Computed values

With TASK, we obtain for the nitrogen-vacancy–hydrogen complex near the interface of Si3N4-capped polar GaN (3.9 Å deep in GaN, interface 1, Ga-face (0001) GaN/Si3N4) (remark: one site in one model; a metastable level in HSE06; the same calculation in HSE06 missed its lab check) a (+1/0) charge transition level above the VBM of GaN of 1.32 eV. Calculations on the reaction HI* → H* + I* on Mo(110) precovered with 2.3 (Cp) per nm² (A = 1.75 nm²) with rev-vdW-DF2 (remark: not checked against measurements) yield a reaction energy at infinite separation of the adsorbed species of -2.54 eV. With LAK with a full core hole on r2SCAN geometries, we obtain for an O atom (neighbours Ga at 1.95 Å (which has 4 O), Zn at 1.98 Å (4 O), In at 2.14 Å (5 O), In at 2.27 Å (6 O)) in amorphous 5:1:6 indium-gallium-zinc oxide (melt-quench model no. 6, without defects, 1 eV smearing, energy calibration from the experimental ZnO peak position) (remark: such values missed their lab check; a learned potential made the glass) an O K-edge absorption threshold (taken at a cross-section of 0.25 Mb) of 532.29 eV, an O K-edge XAS centroid (528–548 eV) of 538.34 eV, an oxygen K-edge absorption peak energy (1st of 3 peaks) of 534.3 eV, an energy of the 2nd of 3 maxima in the oxygen K-edge X-ray absorption spectrum of 538.6 eV and a position of the 3rd of 3 oxygen K-edge X-ray absorption peaks of 543.1 eV. Calculations on one impact of a neutral 25 eV Ar atom on rearranged form of bare β-Si3N4(0001) (incident along the normal, aimed at a point 0.1 Å from the highest atom, which is N, on a line that passes 0.10 Å from N at the top and 1.47 Å from Si 0.6 Å below the top, slab at 0 K) with r2SCAN molecular dynamics (remark: not checked against measurements; one trajectory, not a mean) yield a number of slab bonds that remain broken of 0.00. Calculations on the recoil ejection of O from the surface of clean β-Ga2O3 (010) surface after reconstruction (O on top of the slab, bound to the surface by 2 O-Ga bonds, kicked 50° off the outward normal along a random unobstructed azimuth, 1.37 nm² lateral cell, 0 K) with r2SCAN molecular dynamics (remark: not checked against measurements; a weaker kick sends it skimming sideways, and might free it in the end; from the kinematics of one elastic head-on hit from behind, so not a sputtering threshold) yield a minimum He ion energy needed to transfer the threshold recoil energy of 14.3 eV, a minimum Ne ion energy needed to transfer the threshold recoil energy of 9.31 eV, a minimum Ar ion energy needed to transfer the threshold recoil energy of 11.2 eV, a minimum Kr ion energy needed to transfer the threshold recoil energy of 17.1 eV, a minimum Xe ion energy needed to transfer the threshold recoil energy of 23.7 eV and a threshold electron energy for knock-on ejection of 63.1 keV. Calculations on Al(dmap)(CH3) adsorbed on Al/Cu-terminated θ-CuAl2(101) (dmap: 1-dimethylamino-2-propoxide) with rev-vdW-DF2 (remark: this method missed its lab check) yield an E_form (ref. Al(s), CH4(g), H2O(g), NH3(g), H2(g)) of 2.11 eV. With r2SCAN molecular dynamics, we obtain for one impact of a neutral 25 eV H atom on bare (110) face of W (normally incident, aimed 0.87 Å from a top-layer W atom and 0.84 Å from one 2.1 Å deep, substrate temperature 0 K, depths relative to the highest substrate atom, negative above it) (remark: one trajectory, not a mean; leaves out the loss to the electrons, which may be larger) a potential energy gained by the system at time 0.1 fs of -0.57 eV, a potential energy gained by the system at time 1 fs of -1.73 eV, a potential energy gained by the system at time 1.9 fs of -2.35 eV, a potential energy gained by the system at time 2.8 fs of 1.93 eV, a potential energy gained by the system at time 3.8 fs of 4.92 eV and a potential energy gained by the system at time 4.7 fs of -1.11 eV. Calculations on initially bare Rh(100), after adsorbing 0.9 Cl per nm² (1.15 nm² cell) with r2SCAN+rVV10 (remark: its electronic state is in doubt) yield a number of cleaved back bonds in the supercell of 0. With LDA, we obtain for Pca2₁ HfO2 with 12.5% Ti on the cation sites (biaxially strained (-2%) (001) film, single Hf28Ti4O64 SQS, coherent polarization reversal, O-crossing path through Pbcm (cation planes traversed)) (remark: not checked against measurements) a polarisation switching barrier of 119.4 meV per formula unit, an E_reversed − E_initial (dopants fixed in place) of 0.1 meV per formula unit and a half of the polarisation reversal 2P_s along the c-axis of 66.2 μC/cm². With r²SCAN, we obtain for vacancy-compensated C-doped HfO2 in the antipolar Pbca phase (anion sites 1.56% C, O sites 1.56% vacant) (variable-cell relaxation to zero stress, Hf32CO62 supercell) (remark: not checked against measurements) a shortest lattice parameter of the pseudocubic cell of 5.011 Å, an intermediate pseudo-cubic cell parameter of 5.084 Å and a max(apc, bpc, cpc) of 5.232 Å. Calculations on Bi on Ge's site next to a vacancy of Ge in diamond-cubic Ge (Fd-3m) (at the measured lattice, charge -2, spin 1/2, about Cs symmetry, nucleus: Ge with 4 Ge at 2.45 to 2.48 Å, 4.26 Å from the atom with the most spin, mean of 2 alike) with r2SCAN on HSE06 geometries (remark: probably depends on the cell's size; sensitive to the k-mesh; the isotropic part lacks core polarization) yield an a_iso(⁷³Ge) of -7.39 MHz and a ⁷³Ge dipolar hyperfine constant T (A∥ = a_iso + 2T) of -1.94 MHz. Calculations on the F_O defect in a-In-Ga-Zn-O with a cation ratio of In:Ga:Zn = 4:1:1 (site-averaged value) with HSE06 (relaxed in HSE06) (remark: a learned potential made the glass; not checked against measurements; the sites that gave a value needn't be typical; some of the neutral vacancies are shallow in r2SCAN, and may ionise in a larger cell) yield a Fermi level, counted upwards from the conduction band minimum, at which the ion takes two electrons and parts into a neutral O vacancy and a distant ion (charge +1) of 0.80 eV. With binary-encounter-Bethe (BEB) theory on G0W0 levels//ωB97X-D3(BJ), we obtain for gaseous BBr3(CO) (name: tribromo(carbonyl)boron) (remark: not checked against measurements) a total electron impact ionisation cross-section at 100 eV of 16.4 Å², a total electron impact ionisation cross-section at 200 eV of 12.5 Å², a total electron impact ionisation cross-section at 500 eV of 7.13 Å² and a total electron impact ionisation cross-section at 1000 eV of 4.27 Å². With r2SCAN+rVV10, we obtain for one HCl molecule in amorphous GeS2 (at one cell's bottleneck, centred 2.56 Å from the nearest atom of the undisturbed glass, closest contact H to S 1.97 Å, at the transition state) (remark: a learned potential made the glass; for the intact gas, which may also react with the glass) a QTAIM charge of the molecule of -0.06 e, an intramolecular bond length of 1.325 Å, a maximum atomic displacement of the glass of 0.68 Å and a glass-network distortion energy ΔE_dist of 0.44 eV. With r2SCAN+rVV10 on rev-vdW-DF2 geometries, we obtain for an ordered monolayer of the alkyne C20H38 (R-C≡CH → RCC* + ½ H2, R = octadecyl) on bare Ir(111) (5.24 molecules per nm², 1 per cell) (remark: not checked against measurements) a work function Φ of the uncoated substrate of 5.64 eV. With rev-vdW-DF2, we obtain for the reaction Ru(tmm)(CO)3* → Ru(tmm)(CO)2* + CO* on Ru(10-15) precovered with 8.9 NH per nm² (1.69 nm² cell, tmm: trimethylenemethane) a Ru–O distance in the transition state, breaking bond of 2.65 Å, an imaginary frequency of the transition state (magnitude, rigid slab) of 116 cm^-1, a net Bader charge of the adsorbate at the transition state of -1.17 e and a zero-point energy contribution to the forward activation barrier of -0.02 eV. With ωB97X-D3(BJ), we obtain for the reactant complex of the gas-phase protolysis NbH3Cp2 + HCOOH → NbH2(HCOO)Cp2 + H2 (spin multiplicity 1) a length of the Nb–H bond that is cleaved in the reaction of 1.74 Å, a Nb-H MBO (bond broken on reaction) of 0.81, a length of the H–O bond that is cleaved in the reaction of 1.00 Å, a H-O MBO (bond broken on reaction) of 0.86, a niobium–oxygen distance for the bond that the reaction forms of 3.95 Å and a Mayer bond order of the Nb–O bond formed in the reaction of 0.00. With PBEsol on r2SCAN geometries, we obtain for La on Ta's site (0.8 Å outside the electrode's outer plane; nearest its centre are La at 0.0 Å, O at 2.4 Å and N at 2.5 Å) in a stack of amorphous Al2O3 sandwiched between TaN(001) electrodes with 4.8 additional O atoms/nm² (remark: atoms' shifts narrowly missed their lab check; one small model of the interface; the stack has a lower, rebuilt form; includes a wider rearrangement of the stack; atoms move off their sites) a change in Al 2p binding energy on introducing the defect (initial-state model, single-atom value, 3rd highest among 3 kinds of site 3.4 Å from the defect centre) of -0.55 eV, a defect-induced ΔEB(Al 2p) (initial state, one atom 3.4 Å from the defect center, 2nd highest of 3 distinct values there) of -0.29 eV, a defect-induced ΔEB(Al 2p) (initial state, one atom 3.4 Å from the defect center, highest of 3 distinct values there) of 0.08 eV and an initial-state contribution to the defect-induced Ta 4f binding-energy shift of an atom 3.4 Å from the defect's center of -0.09 eV. Calculations on the reaction Al* + F* + CH3COOH(g) → Al(CH3COO)* + HF(g) at a top Al atom (originally bonded to 5 F) on α-AlF3(01-12) at its fivefold-coordinated site (cell area 1.92 nm²) with r2SCAN+rVV10 (remark: not checked against measurements) yield a ΔE_uptake of the ligand of -1.27 eV. Calculations on a Bi–Se defect pair (Bi_Si–Se_Si) in diamond cubic Si (No. 227) (charge 0, spin 1/2, about C3v symmetry, nucleus: Si with 4 Si at 2.36 Å, 4.45 Å from the atom with the most spin, mean of 3 alike) with HSE (remark: probably depends on the cell's size; the isotropic part lacks core polarization) yield a ²⁹Si principal hyperfine coupling constant (smallest in magnitude) of -13.2 MHz, a ²⁹Si principal hyperfine coupling constant (intermediate in magnitude) of -13.4 MHz and a ²⁹Si HF tensor principal value Aii (largest in magnitude) of -13.6 MHz. With LC-ωPBE-D3(BJ)/SMD//B3LYP-D4, we obtain for the aqueous cleavage of the Si-C bond of Si(OH)3-CH3 (a cluster model of a low-k organosilicate) by F⁻ (no further explicit waters, etchant at 1 mol/L, associative path) (remark: this method missed its lab check; the change with temperature is unreliable; B3LYP-D4 and ωB97M-V disagree, so the saddle may be misplaced; with so few waters the barrier may be far off) a log10 of the reaction rate per bond in 1/s from the Eyring equation at 80 °C with 1 M etchant of -6.3. With RPBE//rev-vdW-DF2, we obtain for Si3H8* → SiH3SiHSiH3* + H* on I-precovered, Si-terminated TaSi2(10-12) (6.5 I/nm²) (A = 1.53 nm²) (remark: not checked against measurements; the surface itself rearranges; an adsorbed state may be short-lived; it may split as it lands; the layer rearranges into a higher form than its reference, and a lower one may exist; an adsorbate has partly split; the search may have missed a lower arrangement of the layer) a reaction energy at infinite separation of the adsorbed species of 2.05 eV. With BEEF-vdW on rev-vdW-DF2 geometries, we obtain for an ordered monolayer of the amine C8H19N (R-NH2 → RNH2*, R = octyl) on bare Ag(111) (3.97 molecules per nm², 2 per cell) (remark: not checked against measurements; not every molecule is bonded to the surface) a grafting energy per molecule from the vapour onto the ungrafted surface (favourable when negative) of -0.74 eV. Calculations on the polar Pca2₁ phase of ZrO2 with 12.5 cat.% V and N on 6.25% of anion sites (stress-free cell, one SQS of composition Zr28V4O60N4, uniform +P to -P reversal, polar ↔ spacer layers) with GGA-PBEsol (remark: not checked against measurements; the polar phase is strongly distorted; a more distorted form of the stress-free polar phase is lower) yield a polarisation switching barrier of 21.4 meV per formula unit, an E_reversed − E_initial (dopants fixed in place) of 18.1 meV per formula unit and a half of the polarisation reversal 2P_s along the c-axis of 34.3 μC/cm². With HSE, we obtain for a Hf–vacancy defect pair (Hf_Al–V_O) in sapphire (Al2O3) (minimum-energy configuration at every charge state) (remark: not checked against measurements) a relaxation volume ΔV_rel of the 0 charge state of 7.6 Å^3. Calculations on an O atom (of a hydroxyl; neighbours Ga at 1.89 Å (which has 5 O), Ga at 1.94 Å (4 O); H at 0.984 Å; 0.98 Å from the defect) at an O vacancy holding two H (charge +2; as one H on metal and a hydroxyl; the missing O was bonded to 3 Ga; nearest metals Ga at 2.0 Å, Ga at 2.1 Å, Ga at 2.3 Å, Ga at 2.8 Å and Ga at 3.1 Å) in non-crystalline In-Ga oxide of metal composition In:Ga = 1:2 with r²SCAN (remark: not checked against measurements; a learned potential made the glass; without the cell's charged background, about 0.2 eV higher per unit of positive charge; with the core hole its sign may differ) yield an initial-state contribution to the O 1s binding energy shift from the average over O atoms in the defect-free film of 0.71 eV and an initial-state O 1s core-level binding energy shift relative to the same atom in the defect-free structure of 0.67 eV. Calculations on one Re adatom on free-standing monolayer h-BN with a four-atom hole (one N and its three neighbours) whose 6 rim atoms each carry one H with RPBE on r2SCAN+rVV10 geometries (remark: the same calculation in r2SCAN+rVV10 missed its lab check; a lower state that displaces an atom of the sheet isn't counted) yield an adsorption energy at the most stable site, relative to the isolated atom (positive = bound) of -0.16 eV and a most favourable site energy, adatom on the perfect sheet taken as zero of -0.01 eV. Calculations on the etch reaction GaF3(s) + CH3SH(g) → GaF2(SCH3)(g) + HF(g) of bulk crystalline GaF3 (R-3c) with rev-vdW-DF2//r2SCAN+rVV10 (remark: only r2SCAN+rVV10 has a lab check's verdict) yield an overall reaction energy, normalised to the number of atoms removed of 1.89 eV. With harmonic transition-state theory on rev-vdW-DF2, we obtain for the elementary step Si2H6* → SiH3SiH2* + H* on the F-precovered (5.1 per nm²) Si-terminated PtSi(011) surface, axes b < a < c (A = 1.58 nm²) (remark: this method missed its lab check on clean surfaces' barriers) a log₁₀(k_−1/s⁻¹), reverse step, per site with θ = 1 for each reacting adsorbate, T = 300 °C of 10.5. Calculations on substitutional Mn on the In site in ZnInGaO4 (No. 160) (ordered cell, q = +1, 3 unpaired spins, no phonon-electron scattering, n_def = 1e20 cm⁻³, 300 K, BTE-RTA) with HSE06 (partly with r2SCAN force constants) + T-matrix and Boltzmann transport (remark: the same calculation in r2SCAN missed its lab check on dopants that give free carriers; the defect's scattering is probably a little low; leaves out scattering by the defect's spin or reorientation; the change in the bonds probably reaches beyond the atoms calculated; the real, disordered material conducts heat much less well) yield a frequency up to which the spectral thermal conductivity integrates to 50% of κ_lat of 1.7 THz and a Λph at 50% cumulative κph of 180 nm. With DD-PBE0, we obtain for oxygen interstitial (O_i) in amorphous In-Ga oxide with In:Ga = 1:1 (where, in charge state 0, a peroxide bond joins an O lying 2.00 Å from Ga and 2.16 Å from In to an O lying 2.22, 2.34 and 2.53 Å from three In atoms, EF at the conduction band bottom, referenced to half the energy of O2) (remark: a learned potential made the glass; not checked against measurements, and a related check on crystals missed; a single hole may be bound too weakly; one site in one model; includes a lasting rearrangement of the glass) an E_f (q = -1) of 0.09 eV. With PBEsol on r2SCAN+rVV10 geometries, we obtain for a polar Pca2_1 Hf0.5Zr0.5O2(001) slab between the Ti faces of two TiN(111) electrodes shorted together (8 cation planes thick, ordered alloy, rock-salt TiN strained to fit the film, abrupt single-domain model, polarization counted from cubic fluorite, with Nb in place of all the outermost cations and 1/2 O added for each outermost cation at its top interface, polarized toward the top interface) (remark: not checked against measurements) an electric field in the film perpendicular to the interfaces (positive in the polarisation direction) of 1.9 MV/cm.